Simulation summary

Calculations on In3Al5Sb7As (R3m) with r2SCAN yield a formation energy from the elements of -0.25 eV/atom. With PBEsol, we obtain for Nb2YKO6 (I-42m, tetragonal) a formation energy from the elements of -2.76 eV/atom. Calculations on Ru7Cr3 (C2/m, monoclinic) with PBEsol yield a formation energy from the elements of 0.12 eV/atom. Calculations on Ir4SiGe (Pmn21) with r2SCAN yield a formation energy from the elements of -0.28 eV/atom. Calculations on AlPdLa2 (P4/mmm, tetragonal) with RPA@PBEsol (remark: doubtful: it includes the strain energy of another functional's geometry) yield a formation energy from the elements of -0.45 eV/atom. With PBEsol, we obtain for Na2BeGeO4 (I-4, tetragonal) a formation energy from the elements of -2.06 eV/atom. With LDA, we obtain for Sc2MnCuGa4 (Amm2) (remark: doubtful: it includes the strain energy of another functional's geometry) a formation energy from the elements of -0.45 eV/atom. Calculations on PtS (Fm-3m) with PBEsol yield a formation energy from the elements of -0.06 eV/atom. Measurements on PtS (cooperite (B17), P42/mmc) find a formation enthalpy of -83.1 kJ/mol (298 K).